Within TPSS, tetragonal Pt12Rh2Ir (I4/m) (under an applied pressure of 20 GPa) (remark: doubtful) is found to have an index of refraction n for 589 nm light of 2.110.